{"formula": "N diffusion along the coincidence interface of Cu(111) with N-terminated TiN(111)", "case": "matched at 4:3 surface cells, rotated by 30°, TiN strained by -2.4% and -2.4%", "xc": "RPBE", "remark": "the same calculation in r2SCAN missed its lab check; an idealized interface", "energy of the substitutional N above the most stable state of N there [eV]": 0.05, "energy of the interstitial N above the most stable state of N there [eV]": 0.00}
{"formula": "nitrogen diffusion along the Σ=13 (510)[001] symmetric tilt boundary of body-centred cubic Mo", "xc": "DFT-PBEsol", "remark": "the same calculation in r2SCAN missed its lab check", "energy of the substitutional N above the most stable state of N there [eV]": 1.12, "energy of the interstitial N above the most stable state of N there [eV]": 0.00}